the short-circuited CoSi₂(111)/wz-Al₀.₇₅Sc₀.₂₅N(0001)/CoSi₂(111) heterostructure with each electrode terminated by its Si plane (8 cation planes thick, ordered alloy with zigzag chains of the rarer cation, fluorite-type CoSi2 strained to fit the film, abrupt single-domain model) was studied in PBEsol on r²SCAN+rVV10 geometries (remark: not checked against measurements; an electrode reconstructed), where its out-of-plane electric field in the film (negative when opposite to the polarization) equals 2.4 MV/cm. Within r²SCAN+rVV10, an orthorhombic (Pca2_1) HfO₂(111) ferroelectric capacitor with N-terminated MoN(0001) electrodes at zero bias (6 cation layers, mismatch taken up by straining the NiAs-type MoN, abrupt interfaces, no domain walls, P = 0 taken at cubic fluorite) (remark: not checked against measurements; the electrode is strained by up to 5.9%; an electrode reconstructed) is found to have an out-of-plane electric field in the film (negative when opposite to the polarization) of -1.7 MV/cm.